{"formula": "hexagonal lanthana", "case": "O_i–Zr_La pair, charge +2, spin 1/2, about C1 symmetry, nucleus: La with 8 O at 2.30 to 2.88 Å, 2.88 Å from the atom with the most spin", "xc": "PBEsol on HSE06 geometries", "remark": "the isotropic part lacks core polarization", "isotropic HFCC for lanthanum-139 [MHz]": -7.76, "anisotropic ¹³⁹La hyperfine coupling constant b (A∥ = a + 2b) [MHz]": -0.70}